Compound, Symmetry, System, Method, Result
SrCu2O3, Cmmm, -, DFT (PBEsol), mean density of states in a window of roughly ±0.4 eV centred on E_F 0.310 states/eV per atom
HfAuIn, Cmcm, "(001) surface, 6.8 Å film", PET-OMAD-S (machine-learned potential), surface energy γ 1.32 J/m2
Pt5Ag6, Cm, "neutral Pt vacancy (next to 7 Ag and 5 Pt), 33-atom cell", WC, mean density of states in a window of roughly ±0.4 eV centred on E_F 0.595 states/eV per atom
Zn3SSeTe, Imm2, "(100) surface, 10.1 Å film", HSEsol, calculated minimum direct energy gap 2.329 eV